Computed values

- MgZn₃Se₄ (P4̄3m, #215), N replacing Se, alloy with an ordered atomic arrangement: hybrid DFT (HSE06) closest nitrogen–selenium distance, charge state +1 1.98 angstrom, nitrogen displacement from the lattice site in the +1 charge state 1.17 angstrom, closest nitrogen–zinc distance, charge state 0 1.94 angstrom, nitrogen displacement from the lattice site in the 0 charge state 0.55 angstrom